Simulation summary

According to DFT-HSE06, BaBi2Al2O7 (R32) (-3% uniaxial strain along [0001]) has a computed band gap of 4.56 eV.
At the rev-vdW-DF2 level, CuGa2SiO6 (P-6m2) shows a computed band gap of 0.00 eV.
At the DFT-HSE06 level, Ag2TaPO6 (C2/m) shows a computed band gap of 4.00 eV.
According to DFT-HSE06, RhCuPt3 (I4mm) has a computed band gap of 0.00 eV.